First-principles data

r²SCAN on HSE06 geometries predicts that zirconium-site aluminum next to hydrogen in an interstitial position in baddeleyite (ZrO2) (charge -1, spin 1/2, about C1 symmetry, nucleus: Zr with 7 O at 2.08 to 2.41 Å, with the most spin) (remark: hardly checked against measurements for such a metal; this charge is never the stable one; much of the isotropic part may be the PAW potential's error; the isotropic part is numerically unsure by about 3 MHz; the orbital term is left out, and may be large; the isotropic part lacks core polarization; in a test radical the isotropic part was over 25% off the all-electron value) has an isotropic hyperfine parameter a for zirconium-91 of 51.9 MHz. hybrid DFT (HSE06) predicts that hafnium-site manganese in ordered Hf0.5Zr0.5O2 (Pc) (polar orthorhombic phase, Hf and Zr in alternate (001) planes, charge +1, spin 2, about C1 symmetry, nucleus: Zr with 7 O at 2.02 to 2.33 Å, 3.28 Å from the atom with the most spin) (remark: hardly checked against measurements for such a metal; a state with opposed spins is lower; the ground state is unsure; the isotropic part is numerically unsure by about 3 MHz; the isotropic part lacks core polarization) has an isotropic hyperfine parameter a for zirconium-91 of -3.42 MHz.